DFT results

| Crystal | Space group | Case | Method | Remark | Result | measured |
|---|---|---|---|---|---|---|
| V₂TiWO₈ | No. 6 | - | RPBE | - | electronic density of states near the Fermi level (within about 0.4 eV) 0.374 states/eV per atom; spin polarisation near the Fermi level 73.33 %; highest spin moment of any atom 1.531 μ_B | - |
| La₂Na₂Si₃O₁₀ | No. 139 | - | DFT (PBE) | - | electron effective mass 0.43 m₀ | - |
| Al₄Ni₃ | No. 12 | under uniaxial strain of +1% in the [010] direction | DFT (PBEsol) | - | longest Ni bond length in the first coordination shell 2.502 Å; average lateral strain -0.303 % | - |
| Zn₂Cd₂S₃Se | No. 156 | - | DFT (PBEsol) | - | c13 44.27 GPa; c33 117.8 GPa; c44 18.88 GPa; Poisson's ratio (Hill) 0.344; longitudinal acoustic velocity (polycrystalline average) 4.424 km/s; polycrystalline shear wave velocity 2.156 km/s | - |
| VNbO4 | I-4m2 | - | PET-OMat-S (machine-learned potential) | - | cell volume per atom 12.9 Å³/atom | - |
| ZrSiC2 | P63mc | -3% biaxial strain in the (0001) plane | revPBE | - | electron effective mass 0.45 m₀ | - |
| SnHg₂S₂Te | No. 44 | - | AM05 | - | ΔE_f -0.25 eV atom⁻¹ | - |
| 4H-Ge | P63/mmc | +3.6% shear strain between [1-100] and [11-20] | DFT (r2SCAN) | without LO-TO splitting | highest phonon wavenumber at q = 0 (without LO–TO splitting) 300 cm^-1 | unstrained Ge (diamond, Fd-3m): highest zone-centre phonon = 300.6 cm⁻¹ (Raman) |
| CeBaNaSbO₆ | No. 216 | - | MACE-MPA-0 (machine-learned potential) | - | cell volume per atom 15.2 Å³/atom | - |
| GaSn3 | Fm-3m | - | DFT (PBE) | - | cell volume per atom 25.8 Å³/atom | - |
| PbSiCSe | R3m | at 2 GPa | DFT (r2SCAN) | - | electron effective mass 0.35 m₀ | - |
| Ge₇Si₃ | No. 160 | 2 GPa | DFT-LDA | - | electron effective mass 0.24 m₀ | - |